Relaxed structures from a DFT study of WCl5 adsorbed on hydroxylated wurtzite ZnO(0001), with 5.6 bridging OH per nm²

They can include metastable forms and reference structures, such as a clean host or a free molecule. Learned potentials proposed many of the starting structures, and made any amorphous part.

A slab (Cl5H12O54WZn48, net moment 1 μB), relaxed in r2SCAN+rVV10 with the first 54 atoms held:
120
Lattice="11.174 0 0 -5.587 9.677 0 0 0 33" pbc="T T F"
H 0.863 1.576 5
H 6.45 1.576 5
H 0.863 4.802 5
H 6.45 4.801 5
H 0.863 8.027 5
H 6.45 8.027 5
O 0.86 1.577 5.964
O 6.447 1.577 5.964
O 3.672 3.197 5.997
O 9.259 3.197 5.997
O 0.86 4.803 5.964
O 6.447 4.803 5.964
O -1.915 6.423 5.997
O 3.672 6.423 5.997
O 0.86 8.028 5.964
O 6.447 8.029 5.964
O -1.915 9.648 5.997
O 3.672 9.649 5.997
Zn 4.475 1.585 6.592
Zn 10.062 1.585 6.592
Zn 1.898 3.19 6.626
Zn 7.486 3.19 6.626
Zn -1.112 4.81 6.592
Zn 4.475 4.81 6.592
Zn -3.688 6.416 6.626
Zn 1.899 6.416 6.626
Zn -1.112 8.036 6.592
Zn 4.475 8.036 6.592
Zn -3.688 9.642 6.626
Zn 1.898 9.642 6.626
O 4.606 1.587 8.586
O 10.193 1.587 8.586
O 1.752 3.179 8.559
O 7.339 3.179 8.559
O -0.981 4.812 8.586
O 4.606 4.812 8.586
O 1.752 6.405 8.559
O 7.339 6.405 8.559
O -0.981 8.038 8.586
O 4.606 8.038 8.586
O -3.836 9.63 8.559
O 1.752 9.63 8.559
Zn 3.638 3.2 9.166
Zn 9.225 3.2 9.166
Zn -1.949 6.425 9.166
Zn 3.638 6.425 9.166
Zn -1.949 9.651 9.166
Zn 3.638 9.651 9.166
Zn 0.864 1.565 9.272
Zn 6.451 1.565 9.272
Zn 0.864 4.791 9.272
Zn 6.451 4.79 9.272
Zn 0.864 8.016 9.272
Zn 6.451 8.016 9.272
O 3.594 0.002 11.128
O 3.605 3.216 11.13
O 9.185 3.165 11.136
O -1.99 6.427 11.122
O 3.579 6.452 11.136
O 3.634 9.629 11.149
O 6.459 1.549 11.24
O 0.898 1.607 11.221
O 0.868 4.798 11.207
O 6.476 4.757 11.231
O 0.84 8.027 11.21
O 6.474 8.014 11.246
Zn 4.543 1.605 11.736
Zn 10.178 1.576 11.736
Zn -1.035 4.801 11.69
Zn 4.551 4.836 11.686
Zn -1.06 8.055 11.725
Zn 4.575 8.017 11.776
Zn 7.389 3.145 11.932
Zn 1.799 3.222 11.949
Zn 1.742 6.415 11.909
Zn 7.384 6.377 11.902
Zn 1.802 9.596 11.884
Zn -3.801 9.667 11.916
O -1.108 4.805 13.601
O 4.566 4.938 13.609
O -1.163 8.104 13.649
O 10.218 1.547 13.675
O 4.534 1.682 13.687
O 4.623 7.991 13.757
O 1.767 0.019 13.897
O 1.853 3.324 13.922
O 7.376 6.293 13.908
O 1.68 6.453 13.867
O 1.845 9.535 13.871
O 7.397 3.054 13.976
Zn -1.882 6.425 14.347
Zn 3.561 6.456 14.31
Zn 3.73 9.637 14.311
Zn 3.666 0.063 14.424
Zn 6.343 1.415 14.405
Zn 9.331 3.167 14.366
Zn 3.74 3.323 14.384
Zn 6.337 4.686 14.427
Zn 6.478 8.013 14.388
Zn 0.812 1.755 14.598
Zn 0.637 4.862 14.611
Zn 0.613 8.023 14.577
O 5.366 0.059 15.663
O -0.321 3.307 15.668
O -0.335 6.475 15.69
O 5.097 3.861 15.862
O 10.256 0.054 16.106
O 3.555 5.948 16.282
H 4.208 5.198 16.363
H 5.303 0.078 16.623
H -0.376 3.167 16.622
H 5.364 3.31 16.604
H -0.455 6.46 16.644
Cl 1.851 1.211 16.739
Cl 6.59 7.52 16.668
H 3.746 6.601 16.98
W 5.472 9.581 17.659
Cl -0.966 1.831 18.614
Cl 3.789 8.224 18.559
Cl -4.26 9.129 19.436

A slab (Cl5H12O54WZn48, net moment 1 μB), relaxed in r2SCAN+rVV10 with the first 54 atoms held:
120
Lattice="11.174 0 0 -5.587 9.677 0 0 0 33" pbc="T T F"
H 0.863 1.576 5
H 6.45 1.576 5
H 0.863 4.802 5
H 6.45 4.801 5
H 0.863 8.027 5
H 6.45 8.027 5
O 0.86 1.577 5.964
O 6.447 1.577 5.964
O 3.672 3.197 5.997
O 9.259 3.197 5.997
O 0.86 4.803 5.964
O 6.447 4.803 5.964
O -1.915 6.423 5.997
O 3.672 6.423 5.997
O 0.86 8.028 5.964
O 6.447 8.029 5.964
O -1.915 9.648 5.997
O 3.672 9.649 5.997
Zn 4.475 1.585 6.592
Zn 10.062 1.585 6.592
Zn 1.898 3.19 6.626
Zn 7.486 3.19 6.626
Zn -1.112 4.81 6.592
Zn 4.475 4.81 6.592
Zn -3.688 6.416 6.626
Zn 1.899 6.416 6.626
Zn -1.112 8.036 6.592
Zn 4.475 8.036 6.592
Zn -3.688 9.642 6.626
Zn 1.898 9.642 6.626
O 4.606 1.587 8.586
O 10.193 1.587 8.586
O 1.752 3.179 8.559
O 7.339 3.179 8.559
O -0.981 4.812 8.586
O 4.606 4.812 8.586
O 1.752 6.405 8.559
O 7.339 6.405 8.559
O -0.981 8.038 8.586
O 4.606 8.038 8.586
O -3.836 9.63 8.559
O 1.752 9.63 8.559
Zn 3.638 3.2 9.166
Zn 9.225 3.2 9.166
Zn -1.949 6.425 9.166
Zn 3.638 6.425 9.166
Zn -1.949 9.651 9.166
Zn 3.638 9.651 9.166
Zn 0.864 1.565 9.272
Zn 6.451 1.565 9.272
Zn 0.864 4.791 9.272
Zn 6.451 4.79 9.272
Zn 0.864 8.016 9.272
Zn 6.451 8.016 9.272
O 3.577 3.164 11.132
O 9.169 3.217 11.146
O 3.613 6.401 11.13
O -1.967 6.458 11.132
O 3.622 9.613 11.133
O -1.959 9.669 11.142
O 0.832 1.603 11.192
O 0.853 4.808 11.216
O 6.482 4.796 11.234
O 0.877 7.998 11.233
O 6.462 8.023 11.204
O 6.487 1.567 11.263
Zn 10.118 1.587 11.716
Zn 4.557 4.774 11.681
Zn 4.573 8.002 11.745
Zn 4.573 1.6 11.76
Zn -1.041 4.834 11.751
Zn -1.022 8.052 11.774
Zn -3.822 9.671 11.815
Zn 1.745 3.193 11.918
Zn 1.802 6.38 11.931
Zn 7.399 6.435 11.902
Zn 1.814 9.591 11.898
Zn 7.38 3.196 11.96
O 10.018 1.579 13.637
O 4.573 4.668 13.605
O 1.729 0.078 13.75
O 4.621 1.631 13.741
O -1.121 4.888 13.68
O 4.615 7.931 13.69
O -1.018 8.166 13.729
O 1.689 3.187 13.874
O 1.883 6.331 13.904
O 7.4 6.485 13.873
O 1.861 9.517 13.903
O 7.342 3.199 14.046
Zn 3.585 0.06 14.26
Zn 3.564 3.162 14.339
Zn 3.781 6.308 14.334
Zn 6.446 1.465 14.383
Zn 9.304 3.231 14.376
Zn 6.353 4.913 14.395
Zn 3.777 9.571 14.353
Zn -1.856 6.531 14.483
Zn 0.794 7.902 14.53
Zn 6.428 8.16 14.496
Zn 0.635 1.6 14.584
Zn 0.671 4.787 14.623
O -0.311 3.189 15.708
O -0.109 6.438 15.692
O 5.362 9.617 15.659
O 5.161 5.796 15.845
O 3.068 0.903 16.118
O 3.607 3.806 16.262
H 4.262 4.569 16.325
Cl 5.888 0.154 16.437
H 5.509 6.37 16.537
Cl -3.056 7.7 16.504
H -0.203 6.571 16.642
H 5.385 9.622 16.623
H -0.394 3.181 16.666
H 3.754 3.203 17.009
W 3.483 0.113 17.615
Cl 1.483 0.189 18.737
Cl 4.271 1.941 18.801
Cl -0.977 8.208 18.914

A slab (Cl5H12O54WZn48, net moment 1 μB), relaxed in r2SCAN+rVV10 with the first 54 atoms held:
120
Lattice="11.174 0 0 -5.587 9.677 0 0 0 33" pbc="T T F"
H 0.863 1.576 5
H 6.45 1.576 5
H 0.863 4.802 5
H 6.45 4.801 5
H 0.863 8.027 5
H 6.45 8.027 5
O 0.86 1.577 5.964
O 6.447 1.577 5.964
O 3.672 3.197 5.997
O 9.259 3.197 5.997
O 0.86 4.803 5.964
O 6.447 4.803 5.964
O -1.915 6.423 5.997
O 3.672 6.423 5.997
O 0.86 8.028 5.964
O 6.447 8.029 5.964
O -1.915 9.648 5.997
O 3.672 9.649 5.997
Zn 4.475 1.585 6.592
Zn 10.062 1.585 6.592
Zn 1.898 3.19 6.626
Zn 7.486 3.19 6.626
Zn -1.112 4.81 6.592
Zn 4.475 4.81 6.592
Zn -3.688 6.416 6.626
Zn 1.899 6.416 6.626
Zn -1.112 8.036 6.592
Zn 4.475 8.036 6.592
Zn -3.688 9.642 6.626
Zn 1.898 9.642 6.626
O 4.606 1.587 8.586
O 10.193 1.587 8.586
O 1.752 3.179 8.559
O 7.339 3.179 8.559
O -0.981 4.812 8.586
O 4.606 4.812 8.586
O 1.752 6.405 8.559
O 7.339 6.405 8.559
O -0.981 8.038 8.586
O 4.606 8.038 8.586
O -3.836 9.63 8.559
O 1.752 9.63 8.559
Zn 3.638 3.2 9.166
Zn 9.225 3.2 9.166
Zn -1.949 6.425 9.166
Zn 3.638 6.425 9.166
Zn -1.949 9.651 9.166
Zn 3.638 9.651 9.166
Zn 0.864 1.565 9.272
Zn 6.451 1.565 9.272
Zn 0.864 4.791 9.272
Zn 6.451 4.79 9.272
Zn 0.864 8.016 9.272
Zn 6.451 8.016 9.272
O 3.599 3.228 11.123
O 9.236 3.167 11.137
O -1.97 6.386 11.145
O 3.623 6.454 11.136
O -1.973 9.675 11.132
O 0.878 1.587 11.237
O 6.416 1.555 11.204
O 0.889 4.819 11.202
O 6.476 4.791 11.215
O 0.838 8.073 11.189
O 3.613 9.612 11.173
O 6.46 7.995 11.275
Zn 4.56 4.824 11.718
Zn -1.046 8.036 11.714
Zn 10.152 1.546 11.762
Zn 4.532 1.631 11.788
Zn 7.384 3.141 11.813
Zn -0.99 4.786 11.764
Zn 1.769 6.466 11.829
Zn 4.556 8.019 11.849
Zn 1.801 3.226 11.924
Zn 7.407 6.367 11.927
Zn -3.781 9.642 11.865
Zn 1.763 9.648 11.928
O 4.628 4.921 13.642
O -1.154 8.03 13.636
O 10.176 1.484 13.74
O 4.422 1.74 13.719
O -0.922 4.71 13.705
O 1.73 6.634 13.749
O 7.423 3.059 13.756
O 7.319 0.01 13.884
O 1.76 3.26 13.889
O 4.593 7.988 13.876
O -3.775 9.633 13.871
O 7.443 6.274 13.982
Zn 3.727 0.028 14.335
Zn 0.861 1.619 14.334
Zn 9.283 3.134 14.265
Zn 6.487 7.951 14.335
Zn 6.41 4.612 14.365
Zn -1.775 6.338 14.383
Zn 3.553 6.38 14.365
Zn 3.594 9.619 14.418
Zn 6.238 1.597 14.588
Zn 3.68 3.412 14.567
Zn 0.922 4.993 14.594
Zn 0.632 8.11 14.562
O 5.282 0.001 15.679
O 5.543 3.292 15.691
O 2.791 4.997 15.693
O -0.195 6.428 15.687
O 0.507 1.449 16.311
O -4.265 8.308 16.337
H -4.39 9.265 16.48
H 5.64 3.343 16.647
Cl -1.839 3.413 16.582
H -0.298 6.329 16.639
H -0.385 9.657 16.637
H 2.788 5.041 16.654
Cl 3.638 9.51 16.75
H 6.458 7.913 17.094
W -0.449 1.689 17.774
Cl 0.776 3.418 18.67
Cl 0.645 0.091 19.054
Cl 8.975 1.797 19.314

A slab (Cl5H12O54WZn48, net moment 1 μB), relaxed in r2SCAN+rVV10 with the first 54 atoms held:
120
Lattice="11.174 0 0 -5.587 9.677 0 0 0 33" pbc="T T F"
H 0.863 1.576 5
H 6.45 1.576 5
H 0.863 4.802 5
H 6.45 4.801 5
H 0.863 8.027 5
H 6.45 8.027 5
O 0.86 1.577 5.964
O 6.447 1.577 5.964
O 3.672 3.197 5.997
O 9.259 3.197 5.997
O 0.86 4.803 5.964
O 6.447 4.803 5.964
O -1.915 6.423 5.997
O 3.672 6.423 5.997
O 0.86 8.028 5.964
O 6.447 8.029 5.964
O -1.915 9.648 5.997
O 3.672 9.649 5.997
Zn 4.475 1.585 6.592
Zn 10.062 1.585 6.592
Zn 1.898 3.19 6.626
Zn 7.486 3.19 6.626
Zn -1.112 4.81 6.592
Zn 4.475 4.81 6.592
Zn -3.688 6.416 6.626
Zn 1.899 6.416 6.626
Zn -1.112 8.036 6.592
Zn 4.475 8.036 6.592
Zn -3.688 9.642 6.626
Zn 1.898 9.642 6.626
O 4.606 1.587 8.586
O 10.193 1.587 8.586
O 1.752 3.179 8.559
O 7.339 3.179 8.559
O -0.981 4.812 8.586
O 4.606 4.812 8.586
O 1.752 6.405 8.559
O 7.339 6.405 8.559
O -0.981 8.038 8.586
O 4.606 8.038 8.586
O -3.836 9.63 8.559
O 1.752 9.63 8.559
Zn 3.638 3.2 9.166
Zn 9.225 3.2 9.166
Zn -1.949 6.425 9.166
Zn 3.638 6.425 9.166
Zn -1.949 9.651 9.166
Zn 3.638 9.651 9.166
Zn 0.864 1.565 9.272
Zn 6.451 1.565 9.272
Zn 0.864 4.791 9.272
Zn 6.451 4.79 9.272
Zn 0.864 8.016 9.272
Zn 6.451 8.016 9.272
O 3.621 3.224 11.133
O 9.214 3.168 11.142
O -1.968 6.378 11.132
O 3.612 6.436 11.13
O -2.005 9.62 11.145
O 3.576 9.673 11.132
O 6.418 1.547 11.193
O 0.876 4.829 11.233
O 6.461 4.804 11.204
O 0.852 8.019 11.216
O 6.481 8.031 11.235
O 0.899 1.583 11.263
Zn 4.53 1.573 11.716
Zn 4.572 4.835 11.744
Zn 4.556 8.063 11.681
Zn 10.158 1.56 11.761
Zn 7.351 3.156 11.815
Zn -1.022 4.785 11.775
Zn -1.043 8.003 11.752
Zn 1.813 3.236 11.899
Zn 1.801 6.446 11.931
Zn 7.398 6.393 11.902
Zn 1.744 9.634 11.917
Zn -3.795 9.631 11.959
O 4.43 1.578 13.637
O 4.571 8.166 13.605
O 10.206 1.525 13.742
O 7.315 3.077 13.75
O -1.02 4.667 13.73
O 4.613 4.903 13.689
O -1.123 7.946 13.681
O 1.859 3.313 13.903
O 7.398 6.347 13.874
O 1.881 6.499 13.904
O 1.688 9.644 13.873
O -3.833 9.632 14.047
Zn 9.171 3.097 14.262
Zn 3.779 6.525 14.333
Zn 3.562 9.671 14.342
Zn 0.857 1.688 14.383
Zn 3.775 3.263 14.353
Zn 6.351 7.918 14.395
Zn -1.871 9.603 14.376
Zn 6.426 4.672 14.496
Zn 0.792 4.929 14.532
Zn -1.858 6.302 14.484
Zn 6.221 1.555 14.583
Zn 0.67 8.045 14.622
O 5.36 3.219 15.659
O -0.11 6.396 15.693
O -0.311 9.646 15.708
O 5.157 7.038 15.845
O 8.651 2.252 16.118
H 4.253 8.259 16.325
O 3.594 9.019 16.263
Cl 0.296 3.004 16.437
Cl 8.116 5.133 16.504
H 5.505 6.467 16.539
H 5.385 3.213 16.623
H -0.205 6.265 16.643
H -0.393 9.656 16.666
H 3.735 9.618 17.014
W 9.066 3.042 17.615
Cl 7.065 2.966 18.735
Cl 9.851 1.212 18.8
Cl -0.982 4.622 18.918

A slab (Cl5H12O54WZn48, net moment 1 μB), relaxed in r2SCAN+rVV10 with the first 54 atoms held:
120
Lattice="11.174 0 0 -5.587 9.677 0 0 0 33" pbc="T T F"
H 0.863 1.576 5
H 6.45 1.576 5
H 0.863 4.802 5
H 6.45 4.801 5
H 0.863 8.027 5
H 6.45 8.027 5
O 0.86 1.577 5.964
O 6.447 1.577 5.964
O 3.672 3.197 5.997
O 9.259 3.197 5.997
O 0.86 4.803 5.964
O 6.447 4.803 5.964
O -1.915 6.423 5.997
O 3.672 6.423 5.997
O 0.86 8.028 5.964
O 6.447 8.029 5.964
O -1.915 9.648 5.997
O 3.672 9.649 5.997
Zn 4.475 1.585 6.592
Zn 10.062 1.585 6.592
Zn 1.898 3.19 6.626
Zn 7.486 3.19 6.626
Zn -1.112 4.81 6.592
Zn 4.475 4.81 6.592
Zn -3.688 6.416 6.626
Zn 1.899 6.416 6.626
Zn -1.112 8.036 6.592
Zn 4.475 8.036 6.592
Zn -3.688 9.642 6.626
Zn 1.898 9.642 6.626
O 4.606 1.587 8.586
O 10.193 1.587 8.586
O 1.752 3.179 8.559
O 7.339 3.179 8.559
O -0.981 4.812 8.586
O 4.606 4.812 8.586
O 1.752 6.405 8.559
O 7.339 6.405 8.559
O -0.981 8.038 8.586
O 4.606 8.038 8.586
O -3.836 9.63 8.559
O 1.752 9.63 8.559
Zn 3.638 3.2 9.166
Zn 9.225 3.2 9.166
Zn -1.949 6.425 9.166
Zn 3.638 6.425 9.166
Zn -1.949 9.651 9.166
Zn 3.638 9.651 9.166
Zn 0.864 1.565 9.272
Zn 6.451 1.565 9.272
Zn 0.864 4.791 9.272
Zn 6.451 4.79 9.272
Zn 0.864 8.016 9.272
Zn 6.451 8.016 9.272
O 3.607 3.228 11.123
O 9.227 3.176 11.15
O -1.984 6.391 11.139
O 3.613 6.433 11.127
O -1.982 9.658 11.131
O 3.577 9.675 11.142
O 0.888 1.552 11.241
O 6.412 1.567 11.211
O 0.896 4.842 11.212
O 6.456 4.78 11.236
O 0.864 8.034 11.207
O 6.478 7.976 11.233
Zn -0.991 4.804 11.738
Zn -1.035 8.028 11.704
Zn 4.551 8.053 11.685
Zn 4.519 1.613 11.769
Zn 10.166 1.561 11.768
Zn 4.543 4.826 11.766
Zn 7.38 3.143 11.855
Zn 1.795 3.219 11.881
Zn 7.395 6.363 11.936
Zn 1.805 6.456 11.931
Zn -3.785 9.593 11.896
Zn 1.739 9.645 11.921
O -1.113 8.023 13.621
O 4.564 8.15 13.608
O 4.396 1.68 13.696
O -0.944 4.759 13.683
O 4.547 4.904 13.713
O 10.225 1.541 13.764
O 7.431 3.071 13.825
O 1.747 3.245 13.833
O 7.276 0.01 13.888
O 1.856 6.578 13.891
O -3.805 9.507 13.912
O 7.415 6.267 13.985
Zn 0.918 1.569 14.321
Zn 9.306 3.176 14.251
Zn 3.569 9.674 14.297
Zn 6.362 4.622 14.411
Zn -1.821 6.375 14.388
Zn 3.733 6.535 14.413
Zn 6.339 7.885 14.408
Zn -1.882 9.653 14.362
Zn 3.642 3.323 14.523
Zn 6.195 1.577 14.6
Zn 0.853 4.978 14.568
Zn 0.642 8.082 14.61
O 5.478 3.258 15.685
O -0.262 6.486 15.677
O -0.33 9.672 15.7
O 5.094 7.127 15.881
O 3.808 9.344 16.305
Cl 2.348 4.503 16.436
H 4.356 8.5 16.353
Cl 1.425 1.2 16.642
H 5.412 3.294 16.645
Cl -1.237 3.378 16.589
H -0.28 6.339 16.631
H 5.336 6.56 16.62
H -0.459 9.669 16.653
H 9.838 0.341 16.836
W 0.661 2.961 18.174
Cl 0.229 5.074 19.002
O -0.293 1.953 19.111
Cl 2.665 2.782 19.289

A slab (H12O54Zn48), relaxed in r2SCAN+rVV10 with the first 54 atoms held:
114
Lattice="11.174 0 0 -5.587 9.677 0 0 0 29" pbc="T T F"
H 0.863 1.576 5
H 6.45 1.576 5
H 0.863 4.802 5
H 6.45 4.801 5
H 0.863 8.027 5
H 6.45 8.027 5
O 0.86 1.577 5.964
O 6.447 1.577 5.964
O 3.672 3.197 5.997
O 9.259 3.197 5.997
O 0.86 4.803 5.964
O 6.447 4.803 5.964
O -1.915 6.423 5.997
O 3.672 6.423 5.997
O 0.86 8.028 5.964
O 6.447 8.029 5.964
O -1.915 9.648 5.997
O 3.672 9.649 5.997
Zn 4.475 1.585 6.592
Zn 10.062 1.585 6.592
Zn 1.898 3.19 6.626
Zn 7.486 3.19 6.626
Zn -1.112 4.81 6.592
Zn 4.475 4.81 6.592
Zn -3.688 6.416 6.626
Zn 1.899 6.416 6.626
Zn -1.112 8.036 6.592
Zn 4.475 8.036 6.592
Zn -3.688 9.642 6.626
Zn 1.898 9.642 6.626
O 4.606 1.587 8.586
O 10.193 1.587 8.586
O 1.752 3.179 8.559
O 7.339 3.179 8.559
O -0.981 4.812 8.586
O 4.606 4.812 8.586
O 1.752 6.405 8.559
O 7.339 6.405 8.559
O -0.981 8.038 8.586
O 4.606 8.038 8.586
O -3.836 9.63 8.559
O 1.752 9.63 8.559
Zn 3.638 3.2 9.166
Zn 9.225 3.2 9.166
Zn -1.949 6.425 9.166
Zn 3.638 6.425 9.166
Zn -1.949 9.651 9.166
Zn 3.638 9.651 9.166
Zn 0.864 1.565 9.272
Zn 6.451 1.565 9.272
Zn 0.864 4.791 9.272
Zn 6.451 4.79 9.272
Zn 0.864 8.016 9.272
Zn 6.451 8.016 9.272
O 3.57 3.216 11.138
O 9.205 3.213 11.144
O -1.97 6.405 11.146
O 3.617 6.452 11.124
O 3.602 9.601 11.143
O -1.99 9.671 11.135
O 6.421 1.528 11.219
O 0.91 1.564 11.217
O 0.906 4.785 11.221
O 6.455 4.808 11.212
O 0.862 8.084 11.202
O 6.455 7.996 11.253
Zn 10.169 1.54 11.613
Zn -0.971 4.83 11.736
Zn 4.534 4.821 11.708
Zn -1.033 8.055 11.697
Zn 4.52 1.619 11.774
Zn 7.324 3.153 11.787
Zn 1.778 6.458 11.826
Zn 7.39 6.392 11.939
Zn 4.56 8.019 11.851
Zn -3.796 9.614 11.92
Zn 1.78 3.172 12.005
Zn 1.805 9.644 11.991
O 10.153 1.588 13.537
O 4.584 4.894 13.631
O -1.096 8.056 13.624
O 4.441 1.723 13.711
O -0.908 4.754 13.722
O 7.368 3.095 13.765
O 1.727 6.597 13.751
O 4.565 7.992 13.822
Zn 9.244 3.185 13.892
O -3.779 9.566 13.914
O 7.435 0.023 13.979
O 1.694 3.131 14
O 7.465 6.265 13.953
Zn 3.71 0.024 14.323
Zn 6.363 4.676 14.384
Zn -1.783 6.393 14.357
Zn 3.582 6.405 14.374
Zn 9.354 0.023 14.469
Zn 0.716 1.469 14.488
Zn 3.655 3.382 14.544
Zn 0.681 8.112 14.528
Zn 6.242 1.589 14.576
Zn 0.944 4.964 14.589
Zn 6.44 7.923 14.555
O 5.525 3.301 15.699
O 2.789 5.004 15.693
O -0.217 6.427 15.703
O -0.3 9.675 15.681
O 10.686 0.601 15.848
H 5.454 9.5 16.322
O 5.986 7.665 16.38
H 5.194 0.002 16.637
H 2.878 5.103 16.644
H 5.539 3.417 16.652
H -0.312 6.451 16.658
H 6.695 7.374 16.957
